{"formula": "WAsI", "sg": "P-6m2", "case": "at 2 GPa", "xc": "r2SCAN", "N(E) within ~0.2 eV of EF [states/eV per atom]": 0.729}
{"formula": "marcasite FeTe₂", "sg": "Pnnm", "case": "+2% uniaxial deformation along [010]", "xc": "LDA", "N(E) within ~0.2 eV of EF [states/eV per atom]": 0.184}
{"formula": "K2OsCl4Br2", "sg": "Imm2", "case": "at 2 GPa", "xc": "PBE", "N(E) within ~0.2 eV of EF [states/eV per atom]": 0.483, "spin polarization near EF [%]": -96.41, "maximum site-projected spin moment [μB]": 1.277}
{"formula": "CsCl-type RuGa", "xc": "PBEsol", "N(E) within ~0.2 eV of EF [states/eV per atom]": 0.880, "Fermi velocity averaged over the Fermi surface [10⁵ m/s]": 4.876, "G_VRH [GPa]": 102.5, "Young's modulus (Voigt–Reuss–Hill average) [GPa]": 267.9, "single-crystal elastic constant C11 [GPa]": 333.2, "single-crystal elastic constant C12 [GPa]": 178.9}
{"formula": "Ta3NbC4", "sg": "I4/mmm", "case": "-2.25% uniaxial strain along [100]", "xc": "r2SCAN", "N(E) within ~0.2 eV of EF [states/eV per atom]": 0.296}
{"formula": "LiIr₂Tl", "sg": "P6₃/mmc", "xc": "PBE", "N(E) within ~0.2 eV of EF [states/eV per atom]": 1.034}
{"formula": "Se", "sg": "Pmc21", "case": "at 4.5 GPa", "xc": "LDA", "remark": "doubtful", "N(E) within ~0.2 eV of EF [states/eV per atom]": 0.447, "Fermi velocity averaged over the Fermi surface [10⁵ m/s]": 12.69, "enthalpy relative to the C2/m phase [meV per atom]": 0.800}
{"formula": "Ti₃Pd₃GeSi₂", "sg": "P6̄2m", "xc": "RPBE", "N(E) within ~0.2 eV of EF [states/eV per atom]": 0.515}
{"formula": "Ge₈SiC", "sg": "Imm2", "case": "shear strain of +3.38% between the [100] and [010] directions", "xc": "PBE", "remark": "doubtful", "N(E) within ~0.2 eV of EF [states/eV per atom]": 0.108}
{"formula": "LiZr₂S₄", "sg": "C2/m", "xc": "PBEsol", "N(E) within ~0.2 eV of EF [states/eV per atom]": 0.316}
{"formula": "Ba2P", "sg": "R-3m", "xc": "PBE+D3(BJ)", "N(E) within ~0.2 eV of EF [states/eV per atom]": 0.619, "Fermi velocity averaged over the Fermi surface [10⁵ m/s]": 3.062}
{"formula": "CoAgCu₂Al₆", "sg": "P3m1", "case": "shear strain of +2.25% between the [11̄00] and [112̄0] directions", "xc": "PBEsol", "N(E) within ~0.2 eV of EF [states/eV per atom]": 0.205, "E(ε) − E(0) [meV per atom]": 1.349, "shear component of the stress tensor [GPa]": 1.319}
{"formula": "NaGaS2", "sg": "P-6m2", "xc": "LDA", "N(E) within ~0.2 eV of EF [states/eV per atom]": 0.552}
{"formula": "In₂Ga₃As₃Bi₂", "sg": "R3m", "case": "in the In₂Ga₃As₃Sb₂ lattice", "xc": "MS2", "N(E) within ~0.2 eV of EF [states/eV per atom]": 0.122}
{"formula": "NbTaCSi", "sg": "R3m", "case": "on the lattice of HfTaCSi", "xc": "PBE", "N(E) within ~0.2 eV of EF [states/eV per atom]": 0.690, "Fermi velocity averaged over the Fermi surface [10⁵ m/s]": 4.873}
{"formula": "Mg2AuCd", "sg": "Fm-3m", "xc": "SCAN", "N(E) within ~0.2 eV of EF [states/eV per atom]": 0.259, "Fermi velocity averaged over the Fermi surface [10⁵ m/s]": 13.51}